spinel CuGa2O4 (Fd-3m) / DFT-PBEsol / electronic DOS in a window of about ±0.4 eV centered on the Fermi energy 0.488 states/eV per atom / spin polarization ratio near the Fermi energy -69.63 % / maximum zone-centre phonon frequency ω_max of the modelled cell 651.3 cm⁻¹ / largest single-site spin moment (m_max) 0.617 μ_B
AlBP2 (#31), +0.75% uniaxial strain parallel to [100] / PET-OMat-S (machine-learned potential) / strain-induced change in total energy 0.505 meV atom⁻¹ / uniaxial stress (tension positive) 1.355 GPa
TaW2C2 (#71) / DFT-PBEsol / frequency of the lowest Γ-point optical mode (negative values denote imaginary frequencies) 129.8 cm⁻¹
BaMgAg2V2O8 (P-3) / AM05 / orientationally averaged effective hole mass (harmonic average) 2.152 mₑ
VRhSb (#216), 5 GPa / DFT-r2SCAN / electronic DOS in a window of about ±0.2 eV centered on the Fermi energy 0.681 states/eV per atom / average band velocity magnitude at E_F 2.003 10⁵ m/s / spin polarization ratio near the Fermi energy 99.91 % / largest single-site spin moment (m_max) 1.232 μ_B
SrCaBr2 (#166) / DFT-HSE06 / frequency of the lowest Γ-point optical mode (negative values denote imaginary frequencies) 25.78 cm⁻¹
Ba4P2O (#64), +0.5% (001) biaxial strain / r²SCAN+SOC / strain-induced change in total energy 0.296 meV atom⁻¹ / average in-plane normal stress (+ tensile, − compressive) 0.296 GPa
MgCuZn2 (Cmmm) / BEEF-vdW / mean atomic volume 15.6 Å³ per atom